DFT results

According to GGA-PBEsol, Y₄InSnC₂(112̄0) surface in P6̄m2 (thickness t = 7.1 Å) has an electron work function of 2.43 eV.
At the r²SCAN level, RhPd₈(110) surface in I4/mmm (thickness t = 17.4 Å) shows an electron work function of 5.03 eV.
According to HSE, BaYPd₂Ga₂(112̄0) surface in P3̄m1 (thickness t = 4.5 Å) has an electron work function of 3.34 eV.
At the GGA-PBEsol level, the (111) surface of RuIr3 in Pm-3m (8.8 Å film) shows an electron work function of 5.52 eV.
According to DFT-LDA, the (010) surface of Ti2AgAl3 in Cmmm (18.6 Å film) has an electron work function of 4.35 eV.
According to r2SCAN+D4, Ag₂Cu₃(101̄1) surface in R3̄m (thickness t = 9.4 Å) has an electron work function of 4.27 eV.
At the DFT-LDA level, a (001) film of ScNiAl₂ (around 13 Å in thickness) shows an electron work function of 4.09 eV.
According to HSE, MgNb₂Ir₃(110) surface in P4/mmm (thickness t = 4.1 Å) has an electron work function of 4.28 eV.
At the GGA-PBEsol level, the (010) surface of Sc2Pt2Ga3Al in Cm (6.3 Å film) shows an electron work function of 4.40 eV.
At the HSEsol level, carbon at the nitrogen position in a sheet of zirconium chloronitride (1 out of 8) (remark: doubtful) shows an electron work function of 7.11 eV.
According to r2SCAN+SOC, the (101) surface of Nb5Mo4Al in P4/mmm (9.5 Å film) has an electron work function of 3.74 eV.
At the HSE12s+SOC level, YScRuAg(110) surface in P4mm (thickness t = 9.3 Å) shows an electron work function of 3.62 eV.
At the mBEEF level, the (001) surface of CoNi5 in P2/m (18.0 Å film) shows an electron work function of 4.61 eV.
At the GGA-PBEsol level, AlB2-type hafnium diboride(101̄1) surface in P6/mmm (thickness t = 14.9 Å) shows an electron work function of 4.36 eV. Measurements on HfB2 (P6/mmm) find a work function of 3.83 eV.
At the r²SCAN level, Ir₂Rh(101̄1) surface in P3̄m1 (thickness t = 11.0 Å) shows an electron work function of 5.27 eV.
According to DFT-LDA, AgIn(100) surface in P2₁/m (thickness t = 9.7 Å) has an electron work function of 4.21 eV.
According to rev-vdW-DF2, ScCr₂Te₄(001) surface in C2/m (thickness t = 18.4 Å) has an electron work function of 5.09 eV.
At the HSE level, Ba₃CaMg₂(110) surface in P4/mmm (thickness t = 9.0 Å) shows an electron work function of 2.48 eV.
At the GGA-PBEsol level, the (100) surface of Ti4MoC4 in I4/m (10.1 Å film) shows an electron work function of 3.87 eV.
At the HISS level, a (100) film of PtZn₃ (around 8 Å in thickness) (remark: doubtful) shows an electron work function of 4.49 eV.
According to r²SCAN, YAuAgAl(110) surface in F4̄3m (thickness t = 9.5 Å) has an electron work function of 3.66 eV.
According to MS1, a (101) film of Mg₄GaSn (film thickness ~11 Å, {111}-oriented with respect to the parent cubic axes) has an electron work function of 3.63 eV.
At the HSE level, HfIr₂Zn(110) surface in Fm3̄m (thickness t = 11.0 Å) shows an electron work function of 4.61 eV.
According to MS0, TaMo(100) surface in C2/m (thickness t = 4.0 Å) has an electron work function of 4.15 eV.
At the GGA-PBEsol level, ZrTiMn₄(101̄0) surface in P3̄m1 (thickness t = 12.4 Å) shows an electron work function of 3.67 eV.
According to GGA-PBEsol, Co₇Cu(100) surface in Imm2 (thickness t = 6.1 Å) has an electron work function of 4.54 eV.
According to GGA-PBEsol, the (110) surface of VPt in P4/mmm (5.7 Å film) has an electron work function of 4.80 eV.
At the GGA-PBEsol level, the (010) surface of Y6CuSe3S2 in C2/m (17.8 Å film) shows an electron work function of 2.82 eV.
At the SOGGA level, a (100) film of SnTe₅ (≈11 Å thick, Te → S substitution at the outermost Te sites) shows an electron work function of 5.59 eV.
At the DFT-LDA level, a sheet of PtPd₂Te₃Se₃ in R3 (3-layer) (remark: doubtful) shows an electron work function of 4.59 eV.
At the r2SCAN+rVV10 level, V₃C(110) surface in Cmcm (thickness t = 8.4 Å) shows an electron work function of 3.90 eV.
According to HSE, TiMoSi(101̄0) surface in P6̄2m (thickness t = 11.9 Å) has an electron work function of 4.29 eV.